| crystal | space group | method | remark | energy of mixing ΔE_mix (reference states: Au₂CuPbTe₄ and Au₂CuZrTe₄, both in space group I-42m) [meV/atom] |
|---|---|---|---|---|
| Au₄Cu₂PbTe₈Zr | Amm2 | GAM | doubtful: it includes the strain energy of another functional's geometry | 2.677 |